## Na2LiBiO4 (Fmmm)
r2SCAN results
median optical transition energy E_med: 6.045 eV

## Al5InGa6O18 (P1)
r2SCAN results
median optical transition energy E_med: 11.18 eV
E_mix (ref. InGaO3 and AlGaO3, both P61): 9.371 meV/atom

## Cs2NiBrCl5 (I4mm), I incorporated on the Cl sublattice (ICl) (site 1 of 2), 20% I substitution
LDA results
median optical transition energy E_med: 1.721 eV

## Sc2InF7 (Cmmm)
r2SCAN results
median optical transition energy E_med: 8.803 eV

## calcium dihydride (Fm-3m)
HSE06 results
median optical transition energy E_med: 7.987 eV

## Ba3P2S8 (P-3m1)
PBE0-1/3 results
median optical transition energy E_med: 9.260 eV

## Cd2ZrO4 (P4_322)
PBEsol results
median optical transition energy E_med: 6.894 eV

## Ag2Al2SSe3 (C2)
HSE06 results
median optical transition energy E_med: 6.844 eV

## IrAsSe (P2_13)
HLE16 results
median optical transition energy E_med: 3.095 eV

## SrCaGe4O10 (P1)
GW (G0W0 from r2SCAN) results
median optical transition energy E_med: 12.43 eV

## Ba2CuAg3O4 (C2/m)
HSE06 results
median optical transition energy E_med: 6.818 eV

## Lu4Te3SO3 (C2)
HSE06 results
remark: doubtful: the k-mesh, or the interpolation on it, may be too coarse
median optical transition energy E_med: 3.280 eV

## Ti2Pt2InSb (I-42d)
HSE06 results
median optical transition energy E_med: 3.446 eV

## LiCuAg2Cl4 (I-42m)
r2SCAN results
median optical transition energy E_med: 8.654 eV
E_mix (ref. LiAg3Cl4 and LiCu3Cl4, both I-42m): 3.712 meV/atom

## V2SeS3H2 (Pm)
HSE06+D3(BJ) results
median optical transition energy E_med: 4.362 eV

## KRbCa2As2 (P4mm)
HSE06 results
median optical transition energy E_med: 4.638 eV

## silicon(IV) oxide (P1)
TASK results
median optical transition energy E_med: 16.81 eV

## InGa3S6 (P1)
HSE03 results
median optical transition energy E_med: 6.787 eV

## ZnCd7SeTe7 (Pmm2)
HSE06 results
median optical transition energy E_med: 5.117 eV

## BaSrAgSb (F-43m)
r2SCAN results
median optical transition energy E_med: 0.939 eV

## CdMg3ZnO5 (P1)
r2SCAN results
median optical transition energy E_med: 8.722 eV
E_mix (ref. CdZn4O5 and CdMg4O5, both I-4): -3.621 meV/atom

## OsIn3 (P4_2/mnm)
PBEsol results
median optical transition energy E_med: 2.759 eV

## Cd2Hg2Mg5ZnSe10 (Pm)
r2SCAN50 results
median optical transition energy E_med: 8.693 eV

## chalcopyrite copper thiogallate (I-42d)
HSE06 results
median optical transition energy E_med: 6.912 eV